Calculated properties

| Compound | Space group | Case | Functional | Remark | Result |
|---|---|---|---|---|---|
| cubic Ru2VZn | Fm-3m | - | HSE06 | doubtful: it includes the strain energy of another functional's geometry | formation enthalpy -0.36 eV/atom |
| triclinic Ag3Bi2CuO8 | P-1 | - | PBEsol | - | DOS within ~0.4 eV of EF 0.474 states/eV per atom; enthalpy of mixing ΔH_mix from the I41/a end members Cu2BiO4 and Ag2BiO4 4.229 meV per atom |
| rhombohedral AuBi2Te | R-3m | - | N12 | - | DOS within ~0.4 eV of EF 0.593 states/eV per atom |
| rhombohedral Lu2MoN6W | R3 | - | r2SCAN | - | enthalpy of mixing ΔH_mix from the R3c end members LuWN3 and LuMoN3 2.883 meV per atom |
| cubic GeTa | P213 | (001) facet, 5.1 Å film | PBEsol | - | surface energy 2.04 J/m^2 |
| tetragonal Al3MnRh2 | P4/mmm | (110) facet, 8.3 Å film | HSEsol | - | total magnetic moment per atom 0.54 μB/atom |
| trigonal Hf3S5Te | P31m | two-dimensional structure, 1 layer | mBEEF | - | ionization energy 6.36 eV |
| tetragonal InY2Zn2 | P4/mbm | neutral antisite indium on the yttrium sublattice, 30-atom cell | PBEsol | - | DOS within ~0.4 eV of EF 0.694 states/eV per atom |
| tetragonal AgGa12Y3 | P4/mmm | neutral gallium-site vacancy (site 1 of 5), 32-atom cell, from the pure elements | r2SCAN+SOC | doubtful: it includes the strain energy of another functional's geometry | ΔEf 0.73 eV |
| RuRh8 | I4/mmm | - | PET-OMat-S (machine-learned potential) | - | lowest zone-center optical phonon frequency (negative if imaginary) 136.9 cm-1 |
| In5Ga2P6As | Cm | - | PBEsol | - | polycrystalline shear modulus in the Voigt-Reuss-Hill approximation 35.68 GPa; E_VRH 91.32 GPa; ν (Hill average) 0.280; Vickers hardness (empirical model) 5.388 GPa |
| trigonal Hf2S10Ti2Zr | P3m1 | - | HSE06 | - | theoretical largest Eg near the Fermi energy 1.086 eV; theoretical ε(lowest unoccupied) − ε(highest occupied) 1.086 eV |
| Ga3SiCN3 | Pm | - | r2SCAN | - | a-axis length 5.148 Å; unit-cell parameter b 3.149 Å; c-axis length 5.464 Å; crystallographic density Dx 5.462 g/cc; nearest-neighbor distance averaged over all atoms 1.872 Å; β (conventional cell) 90.34 ° |
| La2Ni4SbAs3 | P-4m2 | Si substituting for Sb, 1 in 4 | MACE-MPA-0 (machine-learned potential) | - | substitutional energy -0.66 eV |
| monoclinic CaLaO4 | Cm | - | MACE-MPA-0 (machine-learned potential) | - | lowest zone-center optical phonon frequency (negative if imaginary) 109.4 cm-1 |
| Sr4O3F2 | C2/m | (110) surface, 10.2 Å film | PBEsol+D3 | - | ionization energy 3.34 eV |
| Ru2PtAl3 | - | (101) film, about 11 Å thick ({310} on the underlying cubic axes), with Cu for the outermost Al | PBEsol | - | nearest-neighbor distance averaged over all atoms 2.528 Å; thickness between the outermost atoms 10.16 Å; nearest-neighbor distance between a substituted site and the rest of the film 2.497 Å |
| tetragonal Ag2Au4Ca | I4/mmm | - | r2SCAN | - | a-axis length 7.140 Å; c-axis length 5.374 Å |
| hexagonal Hf6RhSn2 | P-62m | neutral antisite tin on the hafnium sublattice (13-fold site), 27-atom cell | HISS | - | DOS within ~0.4 eV of EF 0.527 states/eV per atom |
| monoclinic AlAuS2 | C2/c | (001) facet, 11.7 Å film | mTASK | - | E_vac − E_CBM 2.75 eV |
| monoclinic Ge4SSe7Sn4 | Pm | neutral tin-site vacancy (site 1 of 3), 32-atom cell | HSE06 | - | theoretical largest Eg near the Fermi energy 0.888 eV; theoretical ε(lowest unoccupied) − ε(highest occupied) 0.000 eV |
| trigonal AlCo2Si2 | P-3m1 | substitutional arsenic impurity at the cobalt site, 16.7% As | HSE12s | - | DOS within ~0.4 eV of EF 0.230 states/eV per atom |
| triclinic Pb2SeSnTe2 | P1 | - | HSE06 | - | theoretical largest Eg near the Fermi energy 0.542 eV; theoretical ε(lowest unoccupied) − ε(highest occupied) 0.542 eV |
| tetragonal IrPt2Ti | P4/mmm | - | HSE06 | - | DOS within ~0.4 eV of EF 0.411 states/eV per atom |